{"compound": "FeNiBi2", "space_group": "Cmmm, No. 65", "system": "+2.4% uniaxial strain along [100]", "method": "PBEsol", "net magnetic moment [μB/atom]": 0.62}
{"compound": "Cd4HfSnO8", "space_group": "P2/m, No. 10", "method": "SevenNet-l3i5 (machine-learned potential)", "volume [Å³/atom]": 13.3}
{"compound": "WO3", "space_group": "Pm-3m", "system": "on the lattice of ReO3", "experimental value": "unstrained WO3 (phase not stated): Debye temperature 380 K (1 to 55 K, calorimetric, heat capacity)", "method": "PBE", "elastic Debye temperature [K]": 604.3}
{"compound": "W3S5Te", "system": "sheet, -0.75% biaxial strain in its plane", "method": "PET-OMat-S (machine-learned potential)", "energy relative to the unstrained cell [meV/atom]": 1.626, "mean in-plane stress, positive in tension [N/m]": -1.158}
{"compound": "PbBi2Te4", "system": "freestanding sheet", "method": "LAK", "ionization energy [eV]": 5.61}
{"compound": "ScYAl2O6", "space_group": "P-3m1, No. 164", "system": "-1% biaxial strain in the (0001) plane", "method": "PBE", "lattice constant a [Å]": 3.325, "lattice constant c [Å]": 11.68, "density [g/cm³]": 4.212, "mean distance to the nearest neighbour [Å]": 1.938, "shortest distance from O to its first shell of neighbours [Å]": 1.856, "longest distance from O to its first shell of neighbours [Å]": 1.920}
{"compound": "CoNiSi4", "space_group": "R-3m, No. 166", "system": "+1% uniaxial strain along [1-100]", "method": "GFN1-xTB (tight binding)", "volume [Å³/atom]": 14.3}
{"compound": "La2AuPb3Si3", "space_group": "Amm2, No. 38", "system": "at 1 GPa", "method": "PBEsol", "density of states within about 0.2 eV of the Fermi level [states/eV per atom]": 0.575}
{"compound": "B2 ScAg", "method": "LDA", "density of states within about 0.2 eV of the Fermi level [states/eV per atom]": 0.846, "mean Fermi velocity [10⁵ m/s]": 4.398, "shear modulus (Hill average) [GPa]": 32.94, "Young's modulus (Hill average) [GPa]": 89.22, "elastic constant C11 [GPa]": 124.8, "elastic constant C12 [GPa]": 90.80}
{"compound": "cubic GeTiO3", "method": "r2SCAN", "theoretical band gap [eV]": 2.41}
{"compound": "BaAg2PAs", "space_group": "I4mm, No. 107", "method": "PBEsol", "density of states within about 0.2 eV of the Fermi level [states/eV per atom]": 0.370}
{"compound": "Bi2CoAlO6", "space_group": "P4/mmm, No. 123", "method": "PBE", "formation energy [eV/atom]": -1.46}
{"compound": "Ta2O5", "space_group": "Cmmm", "method": "r2SCAN", "remark": "doubtful: it includes the strain energy of another functional's geometry", "energy relative to the I4/mmm structure [meV/atom]": -162.7}
{"compound": "Ga7P5As2", "space_group": "R3m, No. 160", "system": "+1.5% biaxial strain in the (10-10) plane", "method": "revPBE+D3", "volume [Å³/atom]": 22.1}
{"compound": "HfPtVTe6", "space_group": "P3m1, No. 156", "method": "optB88-vdW", "density of states within about 0.2 eV of the Fermi level [states/eV per atom]": 0.499, "spin polarisation near the Fermi level [%]": 52.33, "largest spin moment on one atom [μB]": 1.859}
{"compound": "BaCaHf2O6", "space_group": "I-42m", "method": "optB86b-vdW", "remark": "doubtful", "hole mass (harmonic mean over directions) [m_e]": 1.316}